First-principles data

crystal; symmetry; system; theory; remark; result
hafnium zirconate (HfZrO4); Pc, no. 7; La-W pair (La(Zr)–W(Hf)), an ordered alloy, in its lowest form at each charge; DD-r2SCAN; "the supercell may bias an open shell's anisotropy; not checked against measurements"; "gradient of formation energy against tensile biaxial strain, (001) plane, charge -1, p-type limit (E_F at VBM) -207 meV/%; ∂E_form/∂ε for [100] uniaxial loading with free lateral relaxation, tensile strain positive, charge -1, Fermi energy at the VBM -31 meV/%"
reaction of H3PO4 with Si(OH)F2–OSiH3 (model compound for SiO2) that cleaves the Si–O linkage in aqueous solution; -; 6 further explicit waters, etchant at 1 mol/L, associative path; r2SCAN-D4/SMD//B3LYP-D4; this method missed its lab check; "Gibbs free energy of the reactant complex relative to the separated reactants at 25 °C 10.4 kJ mol⁻¹; G(TS1) − G(separated reactants) for Si–O formation at 25 °C 26.9 kJ mol⁻¹; Gibbs free energy at 25 °C of adduct intermediate Int1 referenced to the infinitely separated reactants 18.0 kJ mol⁻¹; ΔG(IM2) relative to isolated reactants (adduct, T = 25 °C) 48.5 kJ mol⁻¹; ΔG of the product complex vs. separated reactants (25 °C) 24.1 kJ mol⁻¹"
monoclinic ZrO2(010) between TiN(001) electrodes with 5.5 more O per nm²; -; "O atom (bonded to 2 Zr at 1.99 to 2.18 Å and 1 La at 2.19 Å; bonded to the added La; 2.6 Å into the monoclinic ZrO2(010) from the electrode's outer plane) at La on Ti's site (0.6 Å outside the electrode's outer plane) in a stack"; r2SCAN ΔSCF; "atoms' shifts narrowly missed their lab check; one small model of the interface; the shift's zero is unsure by a few tenths of an eV"; O 1s core-level binding-energy shift ΔE_B from the mean peak position 3 to 5.5 Å from the metal in monoclinic ZrO2(010) with the defect absent -0.71 eV
gas-phase reaction cyclo[C(CHCHO)CHCHCHCH] → cyclo[C(CHCO)CHCHCHCH] + H; -; -; a collision-limit estimate on r2SCAN-D4//PBE0-D3(BJ) with Lindemann falloff; not checked against measurements; log10 of an upper bound on the rate constant in s⁻¹ at 300 °C, in 100 Pa of N2 -8.9
H-free a-SiO_xC_y with 9 at.% C (cell composition Si42C10O64); -; reaction Si-O + HBr → Si-Br + H-O of one molecule with one Si-O bond, at one 1.66 Å bond picked as typical, with the attacked Si bonded to 3 O and 1 C, and the leaving O to 2 Si at an angle of 129° to the bond; r2SCAN+rVV10; "the glass is a bond-switching model; rough, as the saddle's unstable mode wasn't resolved; the attacked bond doesn't fully break"; ZPE correction to the barrier measured from the separated reactants (free gas and empty glass) 0.11 eV
diamond (carbon); -; Mg-C pair (Mg(C)–C(i)), charge -1, spin 1/2, about Cs symmetry, nucleus: Mg with 11 C at 1.88 to 2.58 Å, part of the defect, 3.57 Å from the atom with the most spin; PBEsol on HSE06 geometries; the isotropic part lacks core polarization; "isotropic HFCC of magnesium-25 -0.19 MHz; anisotropic ²⁵Mg hyperfine coupling constant b (A∥ = a + 2b) 0.12 MHz"
amorphous ternary oxide containing indium and zinc in a mole ratio of 1 to 5; -; "O atom (bonded to 1 In and 2 Zn; 3.25 Å from the defect) at an O vacancy (charge +2; the missing O was bonded to 3 In and 1 Zn; nearest metals In at 2.3 Å, In at 2.4 Å, In at 2.7 Å, Zn at 2.8 Å and Zn at 3.2 Å)"; DFT-r2SCAN; "such values missed their lab check; a learned potential made the glass"; "¹⁷O quadrupolar coupling constant C_Q 4.68 MHz; asymmetry parameter of the nuclear quadrupole interaction 0.29"
yttrium and vanadium co-doped HfO2, monoclinic P21/c polymorph, 3.12% and 3.12% of cation sites respectively; -; stress-free, one quasi-random Hf30YVO64 cell; DFT (LDA); -; "average clamped static dielectric constant 18.8; smallest principal component of the clamped static dielectric tensor 14.9; middle eigenvalue of the static dielectric tensor at fixed strain 19.7; greatest principal value of the static relative permittivity tensor at zero strain change 21.7"
gaseous SeEt2; -; name: diethylselenium; binary-encounter-Bethe (BEB) theory on G0W0 levels//ωB97X-D3(BJ); not checked against measurements; "Maxwellian electron-impact ionization rate coefficient at T_e = 2 eV 7.5e-16 m³/s; Maxwellian electron-impact ionization rate coefficient at T_e = 3 eV 4.9e-15 m³/s; Maxwellian electron-impact ionization rate coefficient at T_e = 5 eV 2.7e-14 m³/s; Maxwellian electron-impact ionization rate coefficient at T_e = 10 eV 1.3e-13 m³/s"
bilayer of GaSe-type Ga2SSe (Se-Ga-Ga-S from the bottom) on GaS sliding from AbbA BaaB to AbbA CbbC stacking; -; sites lettered from the bottom, anions in capitals, strained to a common lattice; r2SCAN+rVV10; not checked against measurements; "interlayer binding energy (in AbbA BaaB stacking) 15.26 meV/Å²; sliding barrier out of AbbA BaaB stacking 14.16 meV per unit cell; sliding barrier per area (out of AbbA BaaB stacking) 1.249 meV/Å²; sliding barrier out of AbbA CbbC stacking 10.20 meV per unit cell"
the reaction NH3* + Cl* → NH2* + HCl* on Si/Ti-terminated Ti5Si3(0001); -; -; r2SCAN+rVV10//rev-vdW-DF2; "not checked against measurements; run without spin, with rev-vdW-DF2's change with spin added; the program warned about an electronic state"; ΔE_r (each adsorbed species calculated separately) 2.15 eV
4H-carborundum; -; Be substituting for C (Be(C)), 4H polytype, charge -1, spin 1/2, on the quasi-cubic site of C, about Cs symmetry, nucleus: Si with 3 C at 1.88 to 1.92 Å and 1 Be at 2.02 Å, 2.02 Å from the atom with the most spin, mean of 2 alike; DD-PBE0 on HSE06 geometries; the isotropic part lacks core polarization; "isotropic ²⁹Si hyperfine parameter A_iso -146 MHz; axial component b of the ²⁹Si hyperfine tensor (A∥ = a + 2b) -28.4 MHz"
[MoO(C2H6O7P2)(OH)(H2O)2](aq); -; "distorted octahedral, doublet, ligand bound by 2 phosphoryl O, protonated at alcohol O and phosphoryl O ×2; ligand, in any protonation state: 1-hydroxyethane-1,1-diphosphonate"; ωB97M-V/SMD//B3LYP-D4 with no outer waters; -; N_α − N_β on Mo 1.00
O vacancy near the a-HfO2/monolayer-WS2 interface; -; 3.0 Å into the amorphous HfO2 from interface 2, at a site bonded to 4 Hf; HSE06+D3(BJ); "one site in one model; this method missed its lab check"; isotropic HFCC (177Hf) of the atom with the largest spin population, charge state +1 110.0 MHz
amorphous phase of In-Ga-Zn-O with 3:1:1 cation stoichiometry; -; In atom (bonded to 5 O at 2.03 to 2.35 Å) (the lower in coupling of 2 such), defect-free, quenched sample 7; HSE06 on r2SCAN geometries; "such values missed their lab check, which had only other elements; a learned potential made the glass"; quadrupole coupling constant C_Q of ¹¹⁵In -262 MHz
an isolated pair of neutral Hf and Tl atoms; -; lowest electronic state found, the interaction energy over the bare nuclei's repulsion; scalar-relativistic r2SCAN; "not checked against measurements; lacks spin-orbit coupling, which matters here"; "screening function Φ(R = 2 Å) 0.000108; screening function Φ(R = 2.2 Å) 3.07e-05; screening function Φ(R = 2.4 Å) -1.32e-05; screening function Φ(R = 2.6 Å) -3.65e-05"